{"formula": "AlLiS2", "sg": "P3m1", "case": "+3% biaxial strain in the (0001) plane", "xc": "WC", "lowest Γ-point phonon frequency excluding acoustic modes (imaginary reported as negative) [cm-1]": 89.11}
{"formula": "zinc-blende InAs", "sg": "F-43m", "case": "+1% uniaxial strain along [111]", "xc": "PET-MAD-S 1.6+D3(BJ) (machine-learned potential)", "lowest Γ-point phonon frequency excluding acoustic modes (imaginary reported as negative) [cm-1]": 208.5}
{"formula": "ZrSe2", "sg": "Fm-3m", "xc": "MACE-MPA-0 (machine-learned potential)", "lowest Γ-point phonon frequency excluding acoustic modes (imaginary reported as negative) [cm-1]": 130.4}
{"formula": "CdCsN3O6", "sg": "R3", "xc": "GGA-PBEsol", "lowest Γ-point phonon frequency excluding acoustic modes (imaginary reported as negative) [cm-1]": 59.60, "average ε_∞": 3.128, "isotropically averaged refractive index n(λ → ∞)": 1.769, "birefringence Δn (n_e − n_o)": -0.004}
{"formula": "In3GaAl3Sb7", "sg": "R3m", "xc": "MACE-MPA-0 (machine-learned potential)", "lowest Γ-point phonon frequency excluding acoustic modes (imaginary reported as negative) [cm-1]": 21.91}
{"formula": "In3ScC3", "sg": "P-6m2", "xc": "r²SCAN", "lowest Γ-point phonon frequency excluding acoustic modes (imaginary reported as negative) [cm-1]": 56.50}
{"formula": "Pb3ZrHf2O9", "sg": "Pm", "xc": "MACE-MPA-0 (machine-learned potential)", "lowest Γ-point phonon frequency excluding acoustic modes (imaginary reported as negative) [cm-1]": -39.73}
{"formula": "Al3InN4", "sg": "P3m1", "xc": "r²SCAN", "lowest Γ-point phonon frequency excluding acoustic modes (imaginary reported as negative) [cm-1]": 99.18}
{"formula": "In", "sg": "R-3m", "xc": "GGA-PBEsol", "lowest Γ-point phonon frequency excluding acoustic modes (imaginary reported as negative) [cm-1]": 18.51}
{"formula": "2H-SiC", "sg": "P63mc", "case": "-1.5% uniaxial strain along [0001], other dimensions held", "xc": "GGA-PBEsol", "lowest Γ-point phonon frequency excluding acoustic modes (imaginary reported as negative) [cm-1]": 252.4}
{"formula": "CdRbSb", "sg": "P4/nmm", "case": "+1.2% biaxial strain in the (001) plane", "xc": "r²SCAN", "lowest Γ-point phonon frequency excluding acoustic modes (imaginary reported as negative) [cm-1]": 40.35}
{"formula": "CuBiSeO", "sg": "P4/nmm", "case": "-3% biaxial strain in the (110) plane", "xc": "GGA-PBEsol", "lowest Γ-point phonon frequency excluding acoustic modes (imaginary reported as negative) [cm-1]": 51.40}
{"formula": "Cd6S3Se2Te", "sg": "P3m1", "xc": "SevenNet-l3i5 (machine-learned potential)", "lowest Γ-point phonon frequency excluding acoustic modes (imaginary reported as negative) [cm-1]": 20.43}
{"formula": "α-Ti", "sg": "P63/mmc", "xc": "DFT-LDA", "lowest Γ-point phonon frequency excluding acoustic modes (imaginary reported as negative) [cm-1]": 116.9}
{"formula": "hexagonal delafossite ScCuO2", "xc": "GGA-PBEsol", "lowest Γ-point phonon frequency excluding acoustic modes (imaginary reported as negative) [cm-1]": 48.11}
{"formula": "CoAu2Ag", "sg": "Pmm2", "xc": "EAM (force field)", "lowest Γ-point phonon frequency excluding acoustic modes (imaginary reported as negative) [cm-1]": 65.90}
{"formula": "Hf2Ge2TeO", "sg": "P4mm", "xc": "MACE-MPA-0 (machine-learned potential)", "lowest Γ-point phonon frequency excluding acoustic modes (imaginary reported as negative) [cm-1]": -232.5}
{"formula": "wurtzite ZnS", "sg": "P63mc", "xc": "GGA-PBE", "lowest Γ-point phonon frequency excluding acoustic modes (imaginary reported as negative) [cm-1]": 66.98}
{"formula": "WTiSi4", "sg": "F222", "xc": "PET-MAD-S 1.6 (machine-learned potential)", "lowest Γ-point phonon frequency excluding acoustic modes (imaginary reported as negative) [cm-1]": 180.4}
{"formula": "Al2PSb", "sg": "R3m", "case": "at 2 GPa", "xc": "GGA-PBE", "lowest Γ-point phonon frequency excluding acoustic modes (imaginary reported as negative) [cm-1]": 70.68}
{"formula": "V2SiN2S2", "sg": "P-6m2", "xc": "MACE-MPA-0 (machine-learned potential)", "lowest Γ-point phonon frequency excluding acoustic modes (imaginary reported as negative) [cm-1]": 93.40}
{"formula": "Ni6CoMn", "sg": "P4/mmm", "xc": "PET-OMat-S (machine-learned potential)", "lowest Γ-point phonon frequency excluding acoustic modes (imaginary reported as negative) [cm-1]": 152.1}
{"formula": "ScTeCl", "case": "2D slab, +3.6% uniaxial strain in its plane, at right angles to a shortest lattice vector, other dimensions held", "xc": "r²SCAN", "lowest Γ-point phonon frequency excluding acoustic modes (imaginary reported as negative) [cm-1]": 30.93}
{"formula": "cubic perovskite AgMgF3", "sg": "Pm-3m", "xc": "DFT-LDA", "lowest Γ-point phonon frequency excluding acoustic modes (imaginary reported as negative) [cm-1]": 64.04, "average ε_∞": 2.910, "isotropically averaged refractive index n(λ → ∞)": 1.706, "birefringence Δn (n_e − n_o)": 0.000}
{"formula": "ZnHg4CdS6", "sg": "Cm", "xc": "GGA-PBEsol", "lowest Γ-point phonon frequency excluding acoustic modes (imaginary reported as negative) [cm-1]": 25.79}
{"formula": "ZnNaHI2", "sg": "Pmmm", "xc": "SevenNet-0 (machine-learned potential)", "lowest Γ-point phonon frequency excluding acoustic modes (imaginary reported as negative) [cm-1]": -64.49}
{"formula": "NbHfN2", "sg": "P-6m2", "xc": "GGA-PBEsol", "lowest Γ-point phonon frequency excluding acoustic modes (imaginary reported as negative) [cm-1]": 140.0}
{"formula": "TaNbC2", "sg": "P-6m2", "xc": "MACE-MPA-0 (machine-learned potential)", "lowest Γ-point phonon frequency excluding acoustic modes (imaginary reported as negative) [cm-1]": 135.5}
{"formula": "4H-Ge", "xc": "r²SCAN", "lowest Γ-point phonon frequency excluding acoustic modes (imaginary reported as negative) [cm-1]": 51.84}
{"formula": "Zn3Se2Te", "sg": "Imm2", "xc": "SevenNet-l3i5 (machine-learned potential)", "lowest Γ-point phonon frequency excluding acoustic modes (imaginary reported as negative) [cm-1]": 52.79}
{"formula": "Hf2Ag", "sg": "I4/mmm", "case": "at 1.5 GPa", "xc": "PET-OMat-S (machine-learned potential)", "lowest Γ-point phonon frequency excluding acoustic modes (imaginary reported as negative) [cm-1]": 103.6}
{"formula": "ZrHfS3Se", "sg": "P3m1", "xc": "r2SCAN+rVV10", "lowest Γ-point phonon frequency excluding acoustic modes (imaginary reported as negative) [cm-1]": 24.71}